Simulation summary

An ordered monolayer of the alcohol C18H38O (R-OH → RO* + ½ H2, R = octadecyl) on clean tungsten (110) surface (4.04 molecules per nm², 2 per cell) was studied in rev-vdW-DF2, where its number of gauche dihedrals in the tail chains equals 0 per cell, its mean number of surface anchoring bonds equals 3 per molecule and its mean O_ads–W_surf bond length equals 2.21 angstrom.
Within rev-vdW-DF2, an ordered monolayer of the alkyne C14H26 (R-C≡CH → RCC* + ½ H2, R = dodecyl) on clean ruthenium (0001) surface (4.54 molecules per nm², 2 per cell) is found to have a number of gauche dihedrals in the tail chains of 0 per cell, a mean number of surface anchoring bonds of 6 per molecule and a mean C_ads–Ru_surf bond length of 2.19 angstrom.
Within rev-vdW-DF2, an ordered monolayer of the carboxylic acid C11H5F17O2 (R-COOH → RCOO* + ½ H2, R = 1H,1H,2H,2H-perfluorodecyl) on clean copper (111) surface (2.6 molecules per nm², 1 per cell) is found to have a number of gauche dihedrals in the tail chains of 0 per cell, a mean number of surface anchoring bonds of 2 per molecule and a mean O_ads–Cu_surf bond length of 2.00 angstrom.
An ordered monolayer of the phosphonic acid C4H11O3P (R-PO(OH)2 → RPO3H* + H*, R = butyl, H* on a surface anion) on bare α-Al2O3(0001) (2.56 molecules per nm², 1 per cell) was studied in rev-vdW-DF2 (remark: protons moved, so the layer isn't quite the equation's product; includes a rearrangement of the surface), where its number of gauche dihedrals in the tail chains equals 0 per cell, its mean number of surface anchoring bonds equals 3 per molecule and its mean O_ads–Al_surf bond length equals 1.82 angstrom.
Within rev-vdW-DF2, an ordered monolayer of the alkyne C20H38 (R-C≡CH → RCC* + ½ H2, R = octadecyl) on clean gold (111) surface (4.58 molecules per nm², 1 per cell) (remark: without the herringbone reconstruction) is found to have a number of gauche dihedrals in the tail chains of 0 per cell, a mean number of surface anchoring bonds of 3 per molecule and a mean C_ads–Au_surf bond length of 2.28 angstrom.
Within rev-vdW-DF2, an ordered monolayer of the thiol C8H18S (R-SH → RS* + ½ H2, R = octyl) on bare (100) surface of TiN (4.48 molecules per nm², 2 per cell) is found to have a number of gauche dihedrals in the tail chains of 0 per cell, a mean number of surface anchoring bonds of 2 per molecule and a mean S_ads–Ti_surf bond length of 2.62 angstrom.
Within rev-vdW-DF2, an ordered monolayer of the alkene C8H7F9 (Si-H* + R-CH=CH2 → Si-CH2CH2R*, R = 1H,1H,2H,2H-perfluorohexyl) on H–Si(100)-2×1 (two H per dimer, one on each Si) (2.26 molecules per nm², 2 per cell) is found to have a number of gauche dihedrals in the tail chains of 0 per cell, a mean number of surface anchoring bonds of 1 per molecule and a mean C_ads–Si_surf bond length of 1.91 angstrom.
An ordered monolayer of the carboxylic acid C13H23F3O2 (R-COOH → RCOO* + ½ H2, R = 12,12,12-trifluorododecyl) on clean molybdenum (110) surface (4.09 molecules per nm², 2 per cell) was studied in rev-vdW-DF2 (remark: a carboxylate has bent over, and binds through its carbon too), where its number of gauche dihedrals in the tail chains equals 0 per cell, its mean number of surface anchoring bonds equals 6 per molecule, its mean O_ads–Mo_surf bond length equals 2.18 angstrom and its mean C_ads–Mo_surf bond length equals 2.44 angstrom.
An ordered monolayer of the amine C12H27N (R-NH2 → RNH2*, R = dodecyl) on clean cobalt (0001) surface (3.81 molecules per nm², 1 per cell) was studied in rev-vdW-DF2, where its number of gauche dihedrals in the tail chains equals 0 per cell, its mean number of surface anchoring bonds equals 1 per molecule and its adsorbate–surface N–Co bond length equals 2.12 angstrom.
An ordered monolayer of the phosphonic acid C6H6F9O3P (R-PO(OH)2 → RPO3H* + H*, R = 1H,1H,2H,2H-perfluorohexyl, H* on a surface anion) on bare monoclinic HfO2(-111) (2.29 molecules per nm², 1 per cell) was studied in rev-vdW-DF2 (remark: protons moved, so the layer isn't quite the equation's product), where its number of gauche dihedrals in the tail chains equals 0 per cell, its mean number of surface anchoring bonds equals 3 per molecule and its mean O_ads–Hf_surf bond length equals 2.17 angstrom.
Within rev-vdW-DF2, an ordered monolayer of the thiol C8H18S (R-SH → RS* + H*, R = octyl, H* on a surface anion) on bare rutile SnO2(110) (2.33 molecules per nm², 1 per cell) (remark: sensitive to the slab's thickness) is found to have a number of gauche dihedrals in the tail chains of 0 per cell, a mean number of surface anchoring bonds of 1 per molecule and an adsorbate–surface S–Sn bond length of 2.48 angstrom.
Within rev-vdW-DF2, an ordered monolayer of the phosphonic acid C12H27O3P (R-PO(OH)2 → RPO3H* + H*, R = dodecyl, H* on a surface anion) on bare m-WO$_3$(001) surface (3.69 molecules per nm², 2 per cell) (remark: protons moved, so the layer isn't quite the equation's product) is found to have a number of gauche dihedrals in the tail chains of 0 per cell, a mean number of surface anchoring bonds of 1 per molecule and a mean O_ads–W_surf bond length of 2.17 angstrom.
An ordered monolayer of the thiol C10H5F17S (R-SH → RS* + H*, R = 1H,1H,2H,2H-perfluorodecyl, H* on a surface anion) on bare m-ZrO$_2$(-111) surface (2.25 molecules per nm², 1 per cell) was studied in rev-vdW-DF2, where its number of gauche dihedrals in the tail chains equals 0 per cell, its mean number of surface anchoring bonds equals 2 per molecule and its mean S_ads–Zr_surf bond length equals 2.76 angstrom.
An ordered monolayer of the phosphonic acid C8H19O3P (R-PO(OH)2 → RPO3H* + H*, R = octyl, H* on a surface anion) on bare rutile TiO2(110) (5.23 molecules per nm², 2 per cell) was studied in rev-vdW-DF2 (remark: sensitive to the slab's thickness; not every molecule is bonded to the surface; protons moved, so the layer isn't quite the equation's product), where its number of gauche dihedrals in the tail chains equals 0 per cell, its mean number of surface anchoring bonds equals 1 per molecule and its mean O_ads–Ti_surf bond length equals 2.04 angstrom.
Within rev-vdW-DF2, an ordered monolayer of the carboxylic acid C12H24O3 (R-COOH → RCOO* + H*, R = 11-hydroxyundecyl, H* on a surface anion) on bare (111) surface of Cu$_2$O (3.23 molecules per nm², 1 per cell) (remark: a non-stoichiometric surface may be more stable; protons moved, so the layer isn't quite the equation's product; includes a rearrangement of the surface) is found to have a number of gauche dihedrals in the tail chains of 0 per cell, a mean number of surface anchoring bonds of 1 per molecule and an adsorbate–surface O–Cu bond length of 1.86 angstrom.
Within rev-vdW-DF2, an ordered monolayer of the thiol C4H10S (R-SH → RS* + ½ H2, R = butyl) on clean tantalum (110) surface (4.35 molecules per nm², 1 per cell) is found to have a number of gauche dihedrals in the tail chains of 0 per cell, a mean number of surface anchoring bonds of 4 per molecule and a mean S_ads–Ta_surf bond length of 2.59 angstrom.